amorphous InGaZnO_x (In/Ga/Zn molar ratio 3/1/1), In atom (bonded to 6 O; 3.42 Å from the defect) at an O vacancy holding one H (charge -1; as H on metal; the missing O was bonded to 2 In and 1 Ga; nearest metals Ga at 1.9 Å, In at 2.2 Å, In at 2.5 Å, In at 3.5 Å and In at 3.7 Å) by LAK on r2SCAN geometries (remark: such values missed their lab check, which had only other elements; a learned potential made the glass; it may ionize in a larger cell; metals trap two of the electrons, and in HSE06 such forms are almost never as stable as charge +1) → ¹¹⁵In quadrupole coupling C_Q (eQV_zz/h) -231 MHz
interstitial H in amorphous In-Ga-Zn-O with an In:Ga:Zn atomic ratio of 2:1:2 by DD-PBE0 (remark: a learned potential made the glass; not checked against measurements) → σ(E_m,min) over sites, proton hop to another O, q = +1 0.27 eV
second activated complex formed as HF splits the gallium–nitrogen bond of Ga(OH)2(H2O)-NH2 (a cluster mimicking GaN) in aqueous solution, 3 further explicit waters, etchant at 1 mol/L, a path on which the metal first binds the new group; at this point: Ga-N breaks by B3LYP-D4/C-PCM → Ga(central)–N(leaving) bond length 3.053 Å, magnitude of the unstable-mode frequency 131 cm⁻¹
amorphous InGaZnO_x (In/Ga/Zn molar ratio 3/1/2), O atom (of a hydroxyl; neighbours Ga at 1.84 Å (which has 4 O), In at 2.21 Å (6 O); H at 0.966 Å; 0.97 Å from the defect) at interstitial H (charge -1; as a hydroxyl; nearest metals Ga at 2.3 Å, In at 2.7 Å, In at 2.7 Å, Zn at 3.1 Å and In at 3.2 Å) by DFT (r2SCAN) (remark: not checked against measurements; a learned potential made the glass; metals trap two of the electrons, and in HSE06 such forms are almost never as stable as charge +1; includes a lasting rearrangement of the glass; without the cell's charged background, about 0.2 eV higher per unit of positive charge; with the core hole its sign may differ) → initial-state O 1s core-level binding energy shift relative to the O average in the defect-free film 0.41 eV, O 1s binding energy shift without final-state effects, relative to the same atom in the absence of the defect 0.39 eV